DFT results

LAK run on Y2MoN2O2 (space group P-6m2), at 2.5 GPa finished: net magnetic moment = 0.18 μB/atom
r²SCAN+D3(BJ) run on defect chalcopyrite CdGa2Te4 (space group I-4), +3.6% biaxial strain in the (001) plane finished: energy relative to the unstrained cell = 8.634 meV/atom, mean in-plane stress, positive in tension = 1.136 GPa
LDA run on rhombohedral ordered MgS₀.₆Se₀.₄ (space group R3m, No. 160) finished: mean electron effective mass = 0.22 m_e
PBE run on cubic Ir₂TiZn (space group Fm3̄m, No. 225), -2.4% biaxial strain in the (111) plane finished: lowest optical phonon at the zone centre (negative if imaginary) = 163.0 cm⁻¹
PET-OMat-S (machine-learned potential) run on tetragonal HfMnO₆Sr₂ (space group P4/mmm, No. 123) (remark: not the ground state) finished: elastic constant C44 = 84.41 GPa
LDA run on trigonal MoSSe₃W (space group P3m1, No. 156), +3% uniaxial strain along [0001], other dimensions held finished: hole mass (harmonic mean over directions) = 1.034 m_e
PBEsol+D3(BJ) run on orthorhombic ordered Ge₀.₇₅Si₀.₂₅O₂ (space group Cmmm, No. 65) finished: computed band gap = 2.12 eV
LDA+U run on NaCrO2 (space group C2/m) finished: net magnetic moment = 0.00 μB/atom
PBE run on rhombohedral C₂GePb (space group R3m, No. 160) finished: density of states within about 0.2 eV of the Fermi level = 0.322 states/eV per atom, mean Fermi velocity = 6.319 10⁵ m/s
PBE run on monoclinic GePdPtSi (space group P2₁/m, No. 11), +1% biaxial strain in the (001) plane, other dimensions held finished: density of states within about 0.2 eV of the Fermi level = 0.287 states/eV per atom, energy relative to the unstrained cell = 2.902 meV/atom, mean in-plane stress, positive in tension = 3.000 GPa
PBE+D3(BJ) run on trigonal ordered CdS₀.₅Se₀.₅ (space group P3m1, No. 156), +2% uniaxial strain along [0001] finished: computed smallest direct gap = 0.675 eV
MACE-MPA-0 (machine-learned potential) run on VNb2TaO8 (space group P2/m), -1.5% biaxial strain in the (100) plane finished: volume = 12.0 Å³/atom